Computed values

compound	space group	system	functional	result
Ge3Si3N8	Pm	(100) biaxial strain, ε = +1%	DFT (PBE)	longest distance from Ge to its first shell of neighbours 1.886 Å; strain normal to the (100) plane -0.782 %
Ge3Si13	Cm	(001) biaxial strain, ε = +0.8%	DFT (PBE)	longest distance from Ge to its first shell of neighbours 2.493 Å; strain normal to the (001) plane -0.470 %
Sn3Ge3N8	Pm	(001) biaxial strain, ε = -2%	DFT (PBEsol)	longest distance from Ge to its first shell of neighbours 1.889 Å; strain normal to the (001) plane 1.577 %
ZrVSiGe	Pmm2	(001) biaxial strain, ε = -1.2%	DFT (PBEsol)	longest distance from Ge to its first shell of neighbours 2.857 Å; strain normal to the (001) plane 1.838 %
SnSi7Ge8	Cm	(100) biaxial strain, ε = -2.4%	DFT (PBE)	longest distance from Ge to its first shell of neighbours 2.629 Å; strain normal to the (100) plane 0.928 %
IrNi3Ge2Si2	Pm	(100) biaxial strain, ε = +4.5%	DFT (PBEsol)	longest distance from Ge to its first shell of neighbours 2.867 Å; strain normal to the (100) plane -3.974 %
VTi3Si2Ge2	Pm	(010) biaxial strain, ε = -2.4%	r2SCAN meta-GGA	longest distance from Ge to its first shell of neighbours 2.855 Å; strain normal to the (010) plane 1.967 %
NbTi3Si2Ge2	Pm	-1.5% biaxial strain in the (001) plane	DFT (PBE)	longest distance from Ge to its first shell of neighbours 2.952 Å; strain normal to the (001) plane 1.458 %